Simulation summary

With r²SCAN, we obtain for ordered Mg$_{0.4}$Zn$_{0.6}$Te (C2) a G of 19 GPa and an elastic modulus of 50 GPa.